Computed values

- AlN [P6<sub>3</sub>mc], cleavage fracture on (01-12) planes, wurtzite structure, a corrugated cut whose sides interlock by 0.61 Å, with N outermost on both sides: r2SCAN+rVV10 on r2SCAN geometries (remark: not checked against measurements; this cut was chosen for its relaxed work, and a flat one may break fewer bonds) maximum traction under rigid separation (estimated at the r2SCAN peak-traction opening) 62.0 GPa
- Si at the coincidence interface of Rh(111) with N-terminated WC-type TaN(0001), substituting on the most open Rh site, one solute atom per 1.00 nm², matched at 16:13 surface cells, rotated by 13.9°, TaN strained by 1.5% and 1.5%: r2SCAN (remark: not checked against measurements; an idealized interface, with no sites tried inside the TaN) E<sub>seg</sub> relative to a substitutional site in bulk Rh (negative if bound) -0.12 eV
- Si, interstitial tantalum (Ta<sub>i</sub>), net magnetization 3 μB (q = +2), 2 μB (q = +1): DD-r2SCAN (remark: the spin is unsure; such values missed their lab check) vertical PL energy, conduction band electron captured by the defect at q = +2 0.83 eV, vertical defect-to-conduction-band transition energy, initial charge +1 0.98 eV, vertical PL energy, valence band hole captured by the defect at q = +1 0.17 eV, vertical hole photoionization energy of the defect in charge state +2 0.32 eV
- gas-phase reaction Ir(acac)(chd) + H2 → IrH(chd) + Hacac, acac: acetylacetonato, chd: 1,3-cyclohexadiene: ωB97M-V//PBE0-D3(BJ) (remark: not checked against measurements) ΔH<sub>rxn</sub> at 298 K 158.2 kJ/mol, Gibbs free energy of reaction at 298 K and 1 bar 133 kJ/mol, Gibbs free energy of reaction at 500 K and 1 bar 115 kJ/mol, Gibbs free energy of reaction at 700 K and 1 bar 97 kJ/mol
- AlH2(N(CH3)2) adsorbed on Al-terminated θ-CuAl2(001): rev-vdW-DF2 (remark: this method missed its lab check; some starts fell apart, so it may be short-lived) chemisorption or physisorption energy (negative if bound) -2.27 eV, reaction energy to form it from solid aluminum and gaseous CH<sub>4</sub>, NH<sub>3</sub> and H<sub>2</sub> 0.10 eV
- rutile SnO<sub>2</sub> [P4<sub>2</sub>/mnm], vacancy on the tin sublattice (V<sub>Sn</sub>), charge -2, spin 1, about Ci symmetry, nucleus: Sn with 6 O at 1.93 to 2.12 Å, 2.1 Å from the atom with the most spin, mean of 2 alike: PBEsol on HSE06 geometries (remark: this charge is never the stable one) spin density integrated over the atom's Voronoi cell -0.006 electrons
- HfF<sub>4</sub>(100) with a single HfF<sub>4</sub> unit added, added Hf atom (originally bonded to 6 F) carrying 3 CH3 (the surface has 3 F fewer), simulation cell with a 1.52 nm² cross-section parallel to the surface: r2SCAN+rVV10 Bader charge on Hf 2.39 e, sum of the Bader charges of the ligands -1.53 e, Hf atom outward displacement 0.92 angstrom, shortest Hf–surface bond length 2.18 angstrom, number of remaining Hf–surface bonds 2
- LiYCu2P2 [P-3m1], r2SCAN structure: r2SCAN with spin–orbit coupling + Boltzmann transport with a constant mean free path (remark: the same calculation in r2SCAN missed its lab check) ordinary Hall coefficient for B ∥ a and ω<sub>cτ</sub> ≪ 1 at 295 K (R<sub>H</sub> < 0 for electrons) -40.1 ×10⁻¹⁰ m³/C, 295 K low-field ordinary Hall coefficient (B along c, electrons negative, holes positive) 26.6 ×10⁻¹⁰ m³/C, ordinary ⟨R<sub>H</sub>⟩ (295 K, B → 0, orientation average) -17.8 ×10⁻¹⁰ m³/C
- Cl-terminated Si(001)-(2×1) except at the reaction site, reaction GeCl2(g) → GeCl2* (addition to dangling bonds; the Ge atom bridges the two sites) at the two atoms of one dimer (bare Ge and bare Ge), cell cross-section 2.36 nm² parallel to the surface: r2SCAN+rVV10 (remark: not checked against measurements; one of the step's bonds has already formed) adsorption energy before reaction, E(adsorbed) − E(separated) -0.88 eV
- amorphous In-Ga-Zn oxide (In:Ga:Zn = 1:3:2), O atom (neighbours Zn at 1.86 Å (which has 2 O), Ga at 1.87 Å (5 O), Zn at 1.97 Å (4 O); 1.79 Å from the defect) at an O vacancy holding one H (charge 0; as H on metal; the missing O was bonded to 2 Ga and 1 Zn; nearest metals Zn at 1.4 Å, Ga at 1.9 Å, Ga at 2.3 Å, Zn at 3.1 Å and Zn at 3.7 Å): r2SCAN (remark: not checked against measurements; a learned potential made the glass; this form is never the stable one in HSE06) ¹⁷O a<sub>iso</sub> -34.7 MHz, smallest-magnitude principal value of the ¹⁷O hyperfine tensor -20.7 MHz, ¹⁷O hyperfine principal value (intermediate in magnitude) -21.3 MHz, principal ¹⁷O HFCC (largest in magnitude) -62.2 MHz
- CH3C(CH2)NCCHN adsorbed on Co/Si-terminated CoSi(100): rev-vdW-DF2 (remark: this method missed its lab check) formation energy referenced to gas-phase CH<sub>4</sub>, NH<sub>3</sub> and H<sub>2</sub> 5.62 eV
- H<sub>2</sub>S on fluorinated rutile TiO<sub>2</sub>(110) (5.2 terminal F and 5.2 bridging F per nm²), coverage 0.87 × 10¹⁴ cm⁻², molecular state: r2SCAN+rVV10 (remark: the gap nearly closes, so it's sensitive to the cell and method; the surface is metastable, as it has a lower form) E<sub>def</sub>(surface) 0.01 eV, adsorbate deformation energy 0.00 eV, interaction term of the adsorption energy, with adsorbate and surface in their deformed geometries -0.24 eV, ΔE<sub>c</sub>,nl on adsorption (nonlocal dispersion term) -0.11 eV, adsorption ΔZPE 0.03 eV, highest harmonic wavenumber of the adsorbate 2708 cm-1
- monoclinic ZrO<sub>2</sub> [P2<sub>1</sub>/c], substitutional osmium impurity at the zirconium site (Os<sub>Zr</sub>), net magnetization 2 μB (q = 0), 1 μB (q = -1): HISS (remark: such values missed their lab check) E<sub>rel</sub> (q = 0, from the q = -1 geometry) 0.93 eV, Huang-Rhys parameter for charge state 0, from the relaxed geometry of charge state -1 16, effective mode energy in charge state 0, one-dimensional 0/-1 configuration coordinate 52 meV, E<sub>rel</sub> (q = -1, from the q = 0 geometry) 0.93 eV, Huang-Rhys parameter for charge state -1, from the relaxed geometry of charge state 0 16, effective mode energy in charge state -1, one-dimensional 0/-1 configuration coordinate 50 meV
- 4H-SiC(0001) with H on all other sites, reaction SiCl3CH3(g) → SiCl2CH3* + Cl* (dissociative adsorption) at two neighbouring top atoms (bare Si and bare Si), cell cross-section 0.98 nm² parallel to the surface: HSE06-D3(BJ)//r2SCAN+rVV10 (remark: r2SCAN+rVV10 missed its lab check on barriers; a spin crossing wasn't calculated; a structure isn't fully relaxed) activation energy from the adsorbed state 0.03 eV, overall barrier height, largest energy difference between any state and a later, higher one 0.03 eV
- gas-phase dissociative ionization e⁻ + Me2NNH2 → CH3NNH2 + CH3⁺ + 2 e⁻, parent molecule: 1,1-dimethylhydrazine: CCSD(T)//ωB97X-D3(BJ) 0 K thermochemical limit for the reaction 12.52 eV
- monoclinic HfO<sub>2</sub> [P2<sub>1</sub>/c], substitutional fluorine impurity at the oxygen site complexed with interstitial hydrogen (F<sub>O</sub>–H<sub>i</sub>), 4-fold Hf-coordinated O site, mean distance 2.20 Å, total magnetic moment 1 μB for q = -1 and 0 μB for q = -2, metastable configuration for q = -1: HSE06 (remark: it has rearranged away from the named sites; one charge is never the lowest (negative U)) (−2/−1) level relative to the valence band maximum 5.25 eV, (−2/−1) level's depth below the conduction band minimum 0.47 eV